r2SCAN+rVV10 run on orthorhombic CaPdSn (Pnma) finished: mass density = 6.57 g/cm3, energy relative to competing phases = -45 meV atom⁻¹, atomisation energy per atom = 4.23 eV/atom, density of states at the Fermi level = 0.37 per eV per atom